DFT results

Compound & Case & Functional & Remark & Mean reaction energy (from zero up to this coverage) [eV] \\
\hline
initially bare m-WO$_{3}$(001) after substitution of 2.8 O/nm² by 2 Cl per O removed & reaction O(surface) + Cl2(g) → 2 Cl(surface) + 1/2 O2(g), 1.08 nm² surface cell & r2SCAN+rVV10 & not checked against measurements & -0.08 \\